Computed values

With r2SCAN, we obtain for Ca2IrRh3 (R-3m, #166) a length of lattice vector a of 5.347 Å and a unit-cell parameter c of 12.87 Å. With r2SCAN, we obtain for Mg at the Cr position in L12 CrPt3 (Pm-3m, #221) (substitution level 1/8) a length of lattice vector a of 3.899 Å, an average distance from the impurity site to the 12 nearest atoms of 2.770 Å and a ΔV/V (per-atom volumes) of 0.386 %. Calculations on Cd2SnSe4 (I-4, #82) with HSE06 yield a length of lattice vector a of 5.871 Å and a unit-cell parameter c of 11.91 Å. With r2SCAN, we obtain for Pt at the Cu position in Au3Cu2 (I4/mmm, #139) (substitution level 1/10) a length of lattice vector a of 2.850 Å, a unit-cell parameter c of 18.86 Å, an average distance from the impurity site to the 12 nearest atoms of 2.780 Å and a ΔV/V (per-atom volumes) of 1.087 %. With r2SCAN, we obtain for Mg at the Hg position in Cd3HgS4 (Pm, #6) (substitution level 1/4) a length of lattice vector a of 6.767 Å, a b-axis length of 4.159 Å, a unit-cell parameter c of 7.203 Å, an average distance from the impurity site to the 4 nearest atoms of 2.459 Å and a ΔV/V (per-atom volumes) of -0.854 %. With r2SCAN, we obtain for Cu at the Pd position (site 1 of 3) in Ca6Pd5 (C2/m, #12) (substitution level 1/15) a length of lattice vector a of 8.607 Å, a b-axis length of 14.88 Å, a unit-cell parameter c of 4.961 Å, an average distance from the impurity site to the 8 nearest atoms of 3.064 Å and a ΔV/V (per-atom volumes) of 0.228 %. With r2SCAN, we obtain for Sr3Cu2Ge3 (Cmcm, #63) a length of lattice vector a of 4.264 Å, a b-axis length of 11.52 Å, a unit-cell parameter c of 16.01 Å, a ρ_calc of 5.130 g/cm3, a mean nearest-neighbor separation of 2.752 Å and a minimum nearest-neighbour distance of 2.458 Å. Calculations on Se at the Te position (site 3 of 4) in Mo3VTe8 (P-6m2, #187) (substitution level 1/24) with r²SCAN+rVV10 yield a length of lattice vector a of 3.546 Å, a unit-cell parameter c of 28.20 Å, an average distance from the impurity site to the 3 nearest atoms of 2.546 Å and a ΔV/V (per-atom volumes) of -0.769 %. Calculations on Ga at the Zn position in La3Pt4Zn4 (C2/m, #12) (substitution level 1/12) with r2SCAN yield a length of lattice vector a of 8.565 Å, a b-axis length of 14.45 Å, a unit-cell parameter c of 4.148 Å, an average distance from the impurity site to the 10 nearest atoms of 2.931 Å and a ΔV/V (per-atom volumes) of 0.065 %. With r2SCAN, we obtain for Fe at the Ti position (12-fold site) in Ti3B4 (Immm, #71) (16.7% Fe doping) a length of lattice vector a of 3.023 Å, a b-axis length of 3.256 Å, a unit-cell parameter c of 13.57 Å, an average distance from the impurity site to the 12 nearest atoms of 2.404 Å and a ΔV/V (per-atom volumes) of -1.440 %. With PBEsol, we obtain for Mg at the Cu position in Ag2CuAlSe4 (I-4, #82) (substitution level 1/4) a length of lattice vector a of 5.794 Å, a unit-cell parameter c of 11.21 Å, an average distance from the impurity site to the 4 nearest atoms of 2.552 Å and a ΔV/V (per-atom volumes) of 1.740 %. Calculations on LaRh6Se8 (R-3, #148) with r2SCAN yield a length of lattice vector a of 9.406 Å and a unit-cell parameter c of 11.76 Å. With r2SCAN, we obtain for Re at the W position in WC-type tungsten mononitride (substitution level 1/18) a length of lattice vector a of 2.840 Å, a unit-cell parameter c of 2.945 Å, an average distance from the impurity site to the 6 nearest atoms of 2.376 Å and a ΔV/V (per-atom volumes) of 1.087 %. Calculations on Sc3HfCo4 (Pmmm, #47) with r2SCAN yield a length of lattice vector a of 3.139 Å, a b-axis length of 4.446 Å and a unit-cell parameter c of 8.903 Å. With r2SCAN, we obtain for P at the Te position (next to 3 Be and 1 Zn) in Be3HgZn2Te6 (P3m1, #156) (substitution level 1/18) a length of lattice vector a of 4.135 Å, a unit-cell parameter c of 21.02 Å, an average distance from the impurity site to the 4 nearest atoms of 2.224 Å and a ΔV/V (per-atom volumes) of -2.502 %. Calculations on Cu at the Fe position in L12 Fe3Ge (substitution level 1/24) with r2SCAN yield a length of lattice vector a of 3.668 Å, an average distance from the impurity site to the 12 nearest atoms of 2.596 Å and a ΔV/V (per-atom volumes) of 0.132 %. With r2SCAN, we obtain for As at the Si position (site 4 of 5) in GeSi4 (I-4m2, #119) (6.25% As doping) a length of lattice vector a of 3.887 Å, a unit-cell parameter c of 27.42 Å, an average distance from the impurity site to the 4 nearest atoms of 2.461 Å and a ΔV/V (per-atom volumes) of 0.469 %. Calculations on Ga3Al4P6As (Cm, #8) with r2SCAN yield a length of lattice vector a of 16.94 Å, a b-axis length of 3.886 Å and a unit-cell parameter c of 9.517 Å. With r2SCAN, we obtain for Sb substituting for As in Sc4GeAsTe2 (P2/m) (1 in 4) a length of lattice vector a of 6.973 Å, a b-axis length of 4.021 Å, a unit-cell parameter c of 7.089 Å, an average distance from the impurity site to the 6 nearest atoms of 2.862 Å and a ΔV/V (per-atom volumes) of 1.493 %. With r2SCAN, we obtain for Y2Au2Zn3 (C2/m) a length of lattice vector a of 9.898 Å, a b-axis length of 4.483 Å, a unit-cell parameter c of 6.559 Å, a ρ_calc of 9.323 g/cm3, a mean nearest-neighbor separation of 2.712 Å and an angle between the a and c axes of the conventional cell of 110.0 degrees. Calculations on Cu substituting for Mg in BaMg2FeH8 (P-3m1) (1 in 6) with r2SCAN yield a length of lattice vector a of 4.552 Å, a unit-cell parameter c of 6.811 Å, an avg. dopant–NN distance of 1.576 Å and a ΔV/V (per-atom volumes) of -0.597 %. Calculations on Mn substituting for In (site 2 of 2) in γ-InSe (R3m) (1 in 14) with r²SCAN+D3(BJ) yield a length of lattice vector a of 4.038 Å, a unit-cell parameter c of 24.91 Å, an average distance from the impurity site to the 4 nearest atoms of 2.561 Å and a ΔV/V (per-atom volumes) of -1.181 %. With r2SCAN, we obtain for Hf2Zr3C2N3 (I4/mmm, #139) a length of lattice vector a of 3.259 Å, a unit-cell parameter c of 23.06 Å, a ρ_calc of 9.451 g/cm3, a mean nearest-neighbor separation of 2.292 Å and a minimum nearest-neighbour distance of 2.285 Å. With PBEsol, we obtain for Br at the Sb position in wurtzite indium monoantimonide (substitution level 1/24) a length of lattice vector a of 4.623 Å, a unit-cell parameter c of 7.554 Å, an average distance from the impurity site to the 4 nearest atoms of 2.992 Å and a ΔV/V (per-atom volumes) of 0.873 %.